Computed values

HSE06 on r²SCAN geometries run on amorphous InGaZnO₄ with a low mass density of 4.75 g cm⁻³, Ga atom (bonded to 4 O at 1.80 to 1.91 Å), quenched structure 6, no defects (remark: such values missed their lab check; a learned potential made the glass) finished: quadrupole coupling C_Q of ⁷¹Ga = -26.1 MHz